At the LDA level, hexagonal MoTiSi (No. 189) shows a near-Fermi-level density of states (DOS, window half-width ≈ 0.2 eV) of 0.931 states/eV per atom.